Compound; Symmetry; Theory; K0 [GPa]
GaAlSe3; R32, rhombohedral; DFT (LDA); 76
PtCoNi2Al4; P4mm, tetragonal; SevenNet-l3i5 (machine-learned potential); 172
In2Ga2Se3Te; Pm, monoclinic; PBE+D3(BJ); 27
CdZnO2; R3m, rhombohedral; DFT-PBEsol; 118
Fe8Co4NiPd3; Pmm2, orthorhombic; PET-OMat-S (machine-learned potential); 106
Al2PN; P-4m2, tetragonal; DFT-PBE; 112
Ti2TaVO8; P1; SevenNet-l3i5 (machine-learned potential); 185
In6PSb5; P-3m1, trigonal; PET-OMAD-S (machine-learned potential); 55
Fe3CoNi4; Pm, monoclinic; EAM (force field); 144
In3AlGaN5; Cm, monoclinic; PET-OMAD-S (machine-learned potential); 150
Si5Ge2C; P-42m, tetragonal; PET-OMAD-S (machine-learned potential); 102
SnPbSi4C2Ge4; Cm, monoclinic; PET-OMat-S (machine-learned potential); 76
Ti2AgCu; P4mm, tetragonal; PET-OMAD-S (machine-learned potential); 128
V6As5P; P-62m, hexagonal; PET-OMat-S (machine-learned potential); 145
LaY3Se4; Pm-3m, cubic; DFT (LDA); 90
SnSi5Ge3C3; Pm, monoclinic; GFN1-xTB (tight binding); 104